Calculated properties

Crystal  Symmetry  Theory  Formation energy per atom [eV per atom]
Zr2NbIr2  Immm  r2SCAN meta-GGA  -0.67
Y2AsTe  R-3m  RPA@r2SCAN  -1.72
Ti3VC2Si2  P3m1  DFT (PBEsol)  -0.83
Au2In2TeSe3  C2  DFT (PBEsol)  -0.24
SrCuSn3  I4mm  HSE06 hybrid DFT  -0.33
MgB2Se2S2  Cm  DFT (PBEsol)  -0.51
CaNbO3  R3c  DFT (PBEsol)  -2.88
LiHF  C2/m  rev-vdW-DF2  -1.99